DFT results

Nb₄CoP in P4/mcc by optB88-vdW => formation energy -0.4 eV/atom
Ag₄InSn₂Sb in Pmm2 by HSE06 => formation energy 0.1 eV/atom
La₃Cu₂Ga₂ in C2/m by r2SCAN+SOC (remark: doubtful: it includes the strain energy of another functional's geometry) => formation energy -0.4 eV/atom
LiZnSeH in R3̄m by PBEsol+D3(BJ) (remark: doubtful: it includes the strain energy of another functional's geometry) => formation energy -0.5 eV/atom
PbB₂S₄ in I422 by r2SCAN => formation energy -0.6 eV/atom
Mg₃Pb₅S₈ in R3m by PBEsol => formation energy -0.7 eV/atom
MnNiSe2O8 in P-3m1 by MS2 (remark: not the ground state; doubtful: it includes the strain energy of another functional's geometry) => formation energy -0.9 eV/atom
SnGeBi4Se8 in R3m by r2SCAN-L => formation energy -0.3 eV/atom
Nb₁₁Mo in Cmmm by HSE06 => formation energy 0.0 eV/atom
Fe₃Co in Cmmm by SCAN (remark: doubtful: it includes the strain energy of another functional's geometry) => formation energy -0.1 eV/atom
Na2TaBr6 in Fm-3m by r2SCAN => formation energy -1.3 eV/atom
Ca₃Hf₂Se₇ in I4/mmm by MACE-MPA-0 (machine-learned potential) => formation energy -1.4 eV/atom
La₄SbAs₂Te in P2/m by PET-MAD-S 1.6 (machine-learned potential) => formation energy -1.8 eV/atom
ScInPo₂ in P3̄m1 by WC => formation energy -0.6 eV/atom
LuHI2 in P63/mmc by rev-vdW-DF2 => formation energy -1.4 eV/atom
AgIn₃N₂Se₂ in P4̄m2 by HSE06 (remark: doubtful: it includes the strain energy of another functional's geometry) => formation energy -0.1 eV/atom
HfNbMnFe in F4̄3m by PBEsol => formation energy -0.2 eV/atom
YCdAl₄ in F4̄3m by MS2 (remark: doubtful: it includes the strain energy of another functional's geometry) => formation energy -0.2 eV/atom
MnPt₃Se₈ in C2/m by r2SCAN+rVV10 => formation energy -0.5 eV/atom
Ti5WNi4 in P4/mmm by PBEsol => formation energy -0.3 eV/atom
Mo₂Co₃Al in P4/mmm by LDA (remark: doubtful: it includes the strain energy of another functional's geometry) => formation energy -0.3 eV/atom
ZrPt₂Si₂ in I4/mmm by LDA => formation energy -0.9 eV/atom
Ga₃AuO₆ in P1̄ by PBEsol => formation energy -1.5 eV/atom
Mg₃Cu₄In in I4/mmm by r2SCAN => formation energy -0.1 eV/atom
PtCuPO2 in Cmc21 by r2SCAN => formation energy -1.0 eV/atom
GdY3Al4O12 in Pm by r2SCAN => formation energy -3.6 eV/atom
Nb₃Hf₃GeSi₂ in P6̄2m by optB86b-vdW (remark: doubtful: it includes the strain energy of another functional's geometry) => formation energy -0.5 eV/atom
MoNi₅ in Cmmm by r2SCAN (remark: doubtful: it includes the strain energy of another functional's geometry) => formation energy 0.0 eV/atom
Sr₂AgO₂Br in R3̄m by r2SCAN => formation energy -2.2 eV/atom
CaTa₂O₆ in C2/m by LDA (remark: doubtful: it includes the strain energy of another functional's geometry) => formation energy -3.3 eV/atom
Zr₂Ir₃CuSi₄ in P4̄m2 by LAK (remark: doubtful: it includes the strain energy of another functional's geometry) => formation energy -0.8 eV/atom
MoSnPt₃Se₁₀ in P3m1 by rVV10 => formation energy -0.3 eV/atom